DFT results

At the r²SCAN+SOC level, Si replacing Ga in Zr2InGa2 in P4/mbm (12.5% Si substitution) shows a DOS near E_F (about ±0.4 eV) of 0.518 states/eV per atom.
At the r²SCAN level, Pt replacing Pd (next to 3 Ge and 9 Pd) in Pd25Ge9 in P-3 (sublattice concentration 1/25) shows a DOS near E_F (about ±0.4 eV) of 0.416 states/eV per atom.
According to SOGGA, In5Ga2Te5Se2 in Cm has a DOS near E_F (about ±0.4 eV) of 0.413 states/eV per atom.
At the HSE level, Pt replacing Ir (12-fold site) in Y2HfIr3 in P4/mmm (sublattice concentration 1/27) (remark: doubtful) shows a DOS near E_F (about ±0.4 eV) of 0.284 states/eV per atom.
According to r²SCAN, Ba2Ag4InSn3 in C222 has a DOS near E_F (about ±0.4 eV) of 0.482 states/eV per atom.
According to r²SCAN, ordered Sn0.125Ge0.875 in R3 has a DOS near E_F (about ±0.4 eV) of 0.204 states/eV per atom.
According to optB88-vdW, the neutral B interstitial in Ca3Ir4Ge4 in I-43m (supercell size: 33 atoms) has a DOS near E_F (about ±0.4 eV) of 0.339 states/eV per atom.
At the MVS level, the neutral Al vacancy (4-fold site) in ordered BaIn2.5Al1.5 in P-4m2 (supercell size: 30 atoms) shows a DOS near E_F (about ±0.4 eV) of 0.252 states/eV per atom.
According to r²SCAN+SOC, As replacing Si (8-fold site) in LaRh6Si4 in P-6m2 (sublattice concentration 1/12) has a DOS near E_F (about ±0.4 eV) of 0.353 states/eV per atom.
At the GGA-PBEsol level, Sr4Mn3ReSi4 in I-42m shows a DOS near E_F (about ±0.4 eV) of 0.708 states/eV per atom, a DOS spin polarization near E_F of -9.75 %, a Voigt–Reuss–Hill shear modulus of 23.52 GPa, a Hill-averaged Young's modulus of 55.61 GPa, a highest Gamma-point phonon wavenumber of the calculated cell of 379.3 cm-1 and a maximum spin magnetic moment on a single atom of 2.297 μB.
According to HISS+SOC, the neutral H interstitial in ZrTa2C3 in C2/c (supercell size: 36 atoms) has a DOS near E_F (about ±0.4 eV) of 0.211 states/eV per atom.
According to r²SCAN, ordered PtSSe0.75Te0.25 in P3m1 has a DOS near E_F (about ±0.4 eV) of 0.147 states/eV per atom.